Simulation summary

[r²SCAN+rVV10] Cu5PuBr12 in C2/m: magnetization = 0.075 T, spin polarization P at the Fermi energy = 97 %
[DFT-r2SCAN] Rh2WV5 in Amm2, #38: magnetization = 0.094 T, spin polarization P at the Fermi energy = 64 %
[r²SCAN+U+rVV10] NiYRbCl6 in P312, #149: magnetization = 0.087 T
[DFT-r2SCAN] InAuTi2 in P4/mmm, #123: magnetization = 0.36 T, spin polarization P at the Fermi energy = 35 %
[DFT-r2SCAN] Zn2NiNb in P4/mmm, #123: magnetization = 0.028 T, spin polarization P at the Fermi energy = -2 %
[r²SCAN+U] UGdSr2O6 in Fm-3m, #225: magnetization = 0.56 T
[r²SCAN+U] MnHg2F8 in C2/m, #12: magnetization = 0.24 T
[DFT-r2SCAN] ordered Zr0.75Ti0.25Zn2 in R3m, #160: magnetization = 0.28 T, spin polarization P at the Fermi energy = 17 %
[DFT-r2SCAN] Ti2AuS4 in Fd-3m, #227: magnetization = 0.077 T, spin polarization P at the Fermi energy = 69 %
[DFT-r2SCAN] Pu3NaK4O8 in R-3m, #166: magnetization = 0.57 T, spin polarization P at the Fermi energy = 100 %
[DFT-r2SCAN] NaLi4Zn3F12 in Im-3: magnetization = 0.058 T, spin polarization P at the Fermi energy = -100 %
[DFT-r2SCAN] Ga4Ni5V in P4/mmm, #123: magnetization = 0.21 T, spin polarization P at the Fermi energy = -8 %